Computed values

When a GeSi₃C₃Sn(010) slab (space group Cm, #8) (t_film = 10.3 Å) is calculated with PBE, the E_vac − EF is 4.90 eV.

Measurements on bulk LiGaO2 (orthorhombic, Pna21) find a band gap of 5.6 eV. When an alpha-lithium metagallate(11-20) slab (space group R-3m, #166) (t_film = 8.7 Å) is calculated with WC, the theoretical band-gap energy is 2.66 eV.

When BN (cubic, F-43m) is measured, the electron affinity is -0.3 eV. We ran PBE on a wurtzite boron nitride(10-10) slab (t_film = 11.1 Å) and found that its EA is 2.60 eV.

When gallium aluminum antimonide (Ga₄Al₃Sb₇) (space group Cm, #8) is calculated with PBEsol, the theoretical largest energy gap near the Fermi level is 0.334 eV and the theoretical occupied-unoccupied gap is 0.334 eV.